Simulation summary

DD-r2SCAN predicts that Se substituting for O in quartz (silicon dioxide) in P3221 (net spin moment: 2 μB for charge +2, 1 μB for charge +1, metastable defect configuration for charge +1) (remark: the spin is unsure; such values missed their lab check) has a free-to-bound emission linewidth at 0 K (electron capture in charge state +2) of 0.58 eV and an emission linewidth at 0 K for hole capture by the +1 charge state of 0.57 eV.
HSE06 on r2SCAN geometries predicts that a Ga atom (bonded to 4 O; 3.67 Å from the defect) at an O vacancy (charge 0; the missing O was bonded to 3 In and 1 Ga; nearest metals In at 2.0 Å, Ga at 2.0 Å, In at 2.2 Å, In at 2.5 Å and Zn at 3.5 Å) in low-density a-InGaZnO4 (ρ = 4.75 g/cm³) (remark: such values missed their lab check; a learned potential made the glass; the sign means little, as η is near 1) has a ⁷¹Ga quadrupole coupling C_Q (eQV_zz/h) of 24.2 MHz.
rev-vdW-DF2 gives the reaction HCN* → CH* + N* on N/Ti-terminated TiN(100) (remark: not checked against measurements) a surface reaction energy ΔE, each adsorbate in its own cell of 1.70 eV.
HSE06 hybrid DFT gives P21/c ZrO2 with 18.8% of the cations replaced by Yb, charge-balanced by O vacancies at 4.69% site concentration (fully relaxed, single Zr26Yb6O61 SQS) (remark: the monoclinic phase is strongly distorted) an εr^S (static, mean) of 19.3, a minimum principal value of the static relative permittivity tensor at fixed strain of 17.2, an intermediate principal value of the clamped static dielectric tensor of 19.8 and a largest principal static relative permittivity ε^S of 20.9.
r2SCAN meta-GGA gives HfO2, tetragonal, S.G. P42/nmc, 6.25% of cation sites occupied by Ce (in-plane lattice fixed to the polar phase's (111) plane at -3% biaxial strain, most stable orientation of this phase, one Hf30Ce2O64 special quasirandom structure) (remark: the same calculation in r2SCAN+rVV10 missed its lab check; the tetragonal cell is distorted, and is tetragonal only on average) an εr^S (static, mean) of 20.6, a static permittivity normal to the film at fixed strain, with its fourfold axis at about 55° to the film's normal of 16.9, a minimum principal value of the static relative permittivity tensor at fixed strain of 16.1, an intermediate principal value of the clamped static dielectric tensor of 19.2 and a largest principal static relative permittivity ε^S of 26.5.
r2SCAN meta-GGA predicts that a complex of B substituting for Si and H in an interstitial position in 4H-silicon carbide (4H polytype, charge 0, C3v symmetry, local vibrational mode: the highest of 3, mainly a stretch of C-H) (remark: the neighbours' giving way would lower it by roughly 1%) has a ν_anh(0→1) of the uncoupled mode of 2979 cm-1, an anharmonic wavenumber of the first overtone of 5895 cm-1, a ν_anh(0→1) with D replacing H of 2187 cm-1, an anharmonic isotopic frequency ratio ν_H/νD of 1.362 and a (ν_anh − ν_harm)/ν_harm of -2.8 %.
a collision-limit estimate on r2SCAN-D4//PBE0-D3(BJ) predicts that the gas-phase reaction Sn(SiMe3)Cl3 → SnCl3 + SiMe3 (remark: not checked against measurements) has an upper-bound log10 k(p→∞) at 200 °C, with k in s⁻¹ of -11.7, an upper-bound log10 k(p→∞) at 300 °C, with k in s⁻¹ of -6.3 and an upper-bound log10 k(p→∞) at 400 °C, with k in s⁻¹ of -2.6.
r2SCAN meta-GGA predicts that O2 as a molecular interstitial in an amorphous oxide with cation composition Ga:Zn = 1:1 (cavity-adjacent site, triplet η¹-O2 on Zn when q = 0, r(Zn–O) = 2.46 Å, terminal O not metal-coordinated) (remark: a learned potential made the glass; not checked against measurements, and a related check on crystals missed; one site in one model) has an effective two-electron correlation energy (U_eff) of -0.39 eV.
r2SCAN-D4//ωB97X-D3(BJ) gives the gas-phase EI fragmentation pathway FeF(CO) + e⁻ → Fe(CO) + F⁺ + 2e⁻ (remark: not checked against measurements; a ground state's spin is unsure) a thermochemical onset at 0 K of 23.28 eV.
r2SCAN meta-GGA gives O-site N with added H close to the a-Al2O3/a-InGaZnO4 interface (in the amorphous InGaZnO4, 2.5 Å away from interface 1) (remark: one site in one model; the passivant doesn't stay bonded at the defect; this method missed its lab check) an O-H bond length, charge state +4 of 0.982 Å, a harmonic O-H stretch wavenumber, charge state +4 of 3438 cm-1, an anharmonically corrected O-H stretching frequency, q = +4 of 3209 cm-1, a harmonic ν(O-D) at q = +4 of 2503 cm-1 and an anharmonically corrected O-D stretch wavenumber for charge state +4 of 2381 cm-1.
PBE0-D3(BJ)//ωB97X-D3(BJ) predicts that the gas-phase dissociation Ru(allyl)I(CO)2 → RuI(CO)2 + allyl (remark: not checked against measurements) has a bond dissociation energy D_0 of 2.37 eV.
unimolecular rate theory on CCSD(T)//PBE0-D3(BJ) predicts that gaseous WF6 (10 Pa in 100 Pa N2) (remark: the same calculation in ωB97M-V missed its lab check on main-group rates) has an upper-limit log10 k_tot (k_tot in s⁻¹), single-step unimolecular dissociation, all channels, 100 °C of -49.7, an upper-limit log10 k_tot (k_tot in s⁻¹), single-step unimolecular dissociation, all channels, 200 °C of -35.2, an upper-limit log10 k_tot (k_tot in s⁻¹), single-step unimolecular dissociation, all channels, 300 °C of -25.7 and an upper-limit log10 k_tot (k_tot in s⁻¹), single-step unimolecular dissociation, all channels, 400 °C of -19.1.
PBE0-D3(BJ)//ωB97X-D3(BJ) gives the gas-phase dissociative electron attachment e⁻ + MoCl3Br2 → MoCl2Br2⁻ + Cl (remark: not checked against measurements) a thermochemical onset at 0 K of -0.91 eV.
DFT-LDA gives polar orthorhombic Hf0.5Zr0.5O2 (space group 29) with a cation-site Si fraction of 6.25% (stress-free, one Hf15Zr15Si2O64 SQS, monodomain, 1 = long axis, 3 = polarization direction with fluorite as the nonpolar reference) (remark: not checked against measurements; uncertain, as one strain is very soft) a d33 of -2.9 pm/V, a d31 of -2.9 pm/V, a d32 of -2.1 pm/V, a d15 of -3.0 pm/V and a d24 of 25.9 pm/V.
HSE06 hybrid DFT predicts that Pt on Ga's site in wurtzite GaN in P63mc has a shortest Pt–N separation, defect charge -1 of 2.07 Å, an off-center distance of the Pt dopant, charge state -1 of 0.29 Å, a shortest Pt–N separation, defect charge -2 of 2.04 Å and an off-center distance of the Pt dopant, charge state -2 of 0.51 Å.
r2SCAN+rVV10 gives the etch step *OH + *OH → *O + H2O(g) (H2O forming from OH and a neighbouring OH; once the site has reacted with 2 HBr) on clean amorphous HfO2 surface (surface unit cell of 1.19 nm²) (remark: not checked against measurements; one patch of a glass that a learned potential made; the initial surface may have a lower form) an activation energy barrier of 1.31 eV, a reverse barrier from the adsorbed products of 0.73 eV and an effective activation energy Ea,eff (largest uphill climb from any state to a later one, desorption included) of 1.77 eV.